According to HISS, a (11-20)-oriented rhombohedral Ba2Pd6AlSb surface in R-3m (slab thickness = 10.3 Å) (remark: doubtful: it includes the strain energy of another functional's geometry) has a surface energy of 0.84 J m⁻². According to PBEsol, a neutral K vacancy in CsK2RhO2 in I4/mmm (30-atom cell) has a calculated maximum gap around the Fermi energy of 0.726 eV and a calculated ε(lowest unoccupied) − ε(highest occupied) of 0.000 eV. At the PBEsol level, Nb substituting for Cd in CdSe in Fm-3m (1 in 16) (remark: doubtful) shows a ΔE_sub of 0.28 eV. At the HSEsol level, a (100)-oriented orthorhombic Mg2Cd3STe4 surface in Imm2 (slab thickness = 9.0 Å) shows a calculated smallest direct gap of 2.675 eV. At the HSE06 level, trigonal Pt2Au in P-3m1 shows a DOS near E_F (about ±0.2 eV) of 0.852 states/eV per atom and an average electron speed at the Fermi level of 5.591 10⁵ m/s. According to HSE06, the (100) surface of RhGa3 in P42/mnm (12.9 Å film) has a workfunction of 4.60 eV. According to PBEsol, tetragonal ScAlV2O8 in I-4m2 has an electron effective mass m* of 1.26 m0. At the PBEsol level, Pb_Sr (site 2 of 2) in tetragonal Sr5Cu2O8 in I4/mmm (1 in every 15 substituted) shows a ΔE_sub of 3.95 eV. At the r²SCAN level, the (010) surface of Sc2CoSiGe in C2/m (7.9 Å film) shows a surface energy of 2.09 J m⁻². According to LDA, La4GeSb in P21/m (remark: doubtful: it includes the strain energy of another functional's geometry) has an E_form of -0.70 eV per atom. At the r²SCAN level, a (100)-oriented orthorhombic Sc2ZrO surface in Cmmm (slab thickness = 7.2 Å) shows a surface energy of 1.30 J m⁻². At the r²SCAN+D3(BJ) level, a sheet of SnTeS4 in Pmn21 (1 layer) shows a mean distance to the closest neighbouring atom of 2.594 Å, a thickness between the outermost atoms of 3.044 Å, a length of lattice vector a of 3.721 Å and a lattice parameter b of 6.474 Å. According to PBEsol, Ca2AlGaO5 in P1 has an E_form of -2.82 eV per atom. At the optB88-vdW level, WRu2Ga in P4/mmm shows a DOS near E_F (about ±0.2 eV) of 0.621 states/eV per atom and an average electron speed at the Fermi level of 4.751 10⁵ m/s. According to PET-MAD-S 1.6 (machine-learned potential), tetragonal CaPdBN in P4/nmm has a lowest Γ-point phonon frequency excluding acoustic modes (imaginary reported as negative) of 114.7 cm-1. According to r²SCAN, a (11-20)-oriented slab of BaPdAgZn (~9 Å thick, outermost Ag replaced by Mg) has a workfunction of 2.89 eV. According to PBEsol+D3(BJ), Ca3STe2 in P63/mmc has a cell volume per atom of 27.3 Å³/atom. According to PBEsol, a (001) film of Au2SnBi (about 8 Å thick ({10-10} on the underlying hexagonal axes)) has a DOS near E_F (about ±0.2 eV) of 0.464 states/eV per atom. According to SevenNet-0 (machine-learned potential), monoclinic Mg2ZnHgSi4As8 in Pm has a polycrystalline shear modulus in the Voigt-Reuss-Hill approximation of 12.12 GPa, a Young's modulus (Voigt–Reuss–Hill average) of 33.53 GPa, a maximum phonon frequency at Γ (simulation cell) of 385.5 cm-1, a mixing energy relative to MgHgSi2As4 and MgZnSi2As4 in the Ama2 structure of 0.842 meV/atom, a ν_VRH of 0.384 and a longitudinal sound velocity v_l (polycrystalline) of 3.833 km/s. At the OFR2 level, Pt substituting for Ru in MgRu2B2 in P4/mbm (1 in 12) shows a DOS near E_F (about ±0.4 eV) of 0.358 states/eV per atom. According to r²SCAN+rVV10, neutral Hf_Ti in trigonal HfZr2TiN4 in P3m1 (32-atom cell, μ_i = μ_i(pure element)) has an E_f of -0.40 eV. At the PBEsol level, orthorhombic Ba4Cu2O4IClBr2 in Amm2 (remark: doubtful: it relaxed to a cell whose proportions differ from the given one's by over 8%) shows a cell volume per atom of 22.8 Å³/atom. According to r²SCAN, the (100) surface of Fe2IrRh6 in C2/m (12.4 Å film) has a DOS near E_F (about ±0.2 eV) of 1.150 states/eV per atom, a DOS spin polarization near E_F of 13.17 % and a maximum atom-resolved spin moment of 3.314 Bohr magnetons. At the SevenNet-0 (machine-learned potential) level, monoclinic Na3Li2RuO4 in C2 shows an E_form of -1.30 eV per atom.